Simulation summary

r²SCAN gives Sr₂UMnO₆ (Fm3̄m) a volume of 13.8 Å³ per atom. PET-OMat-S (machine-learned potential) gives InAl₂Ga₂Sb₅ (P1) a shear modulus (Hill average) of 25.01 GPa, a Young's modulus (Hill average) of 62.92 GPa, a highest zone-centre vibration of the computed cell of 301.9 cm⁻¹, an energy relative to the Imm2 order of -0.122 meV/atom, a Poisson's ratio (Hill average) of 0.258 and a Vickers hardness (empirical estimate) of 3.776 GPa.